Simulation summary

HSE run on AlInPSb(11-20) surface [No. 156], 10.6 Å thick film finished: surface energy = 0.39 J/m2
MS1 run on Ca3MgN6Nb2 [No. 1] finished: formation energy = -1.17 eV atom⁻¹
GGA-PBEsol run on Br6SeTl2 [No. 87] finished: conduction-band effective mass = 0.46 m_e
GGA-PBEsol run on Cd5RuTe6 [No. 1], closely spaced dopants (remark: doubtful) finished: pair association energy (negative favors association) = -2.013 eV
HISS run on Fr5AuBr4 [I4/mmm], (100) surface, 7.8 Å film finished: calculated min. direct gap = 2.705 eV
GGA-PBEsol run on Ge3SSeTe [No. 8], neutral vacancy on the Se sublattice (VSe), supercell of 24 atoms finished: calculated widest DOS gap near the Fermi level EF = 0.225 eV, calculated energy gap between occupied and unoccupied states = 0.225 eV
r²SCAN run on As2CoFePd2 [No. 115] (remark: doubtful) finished: C13 = 117.0 GPa, C33 = 218.2 GPa, C44 = 18.95 GPa, maximum spin magnetic moment on a single atom = 2.275 Bohr magnetons, Poisson's ratio (Hill) = 0.398, vL (polycrystal) = 4.395 km/s
HSE run on Hf5Ir6Mg(001) surface [No. 71], 13.0 Å thick film (remark: doubtful) finished: density of states N(E) averaged over approximately EF ± 0.2 eV = 0.543 states/eV per atom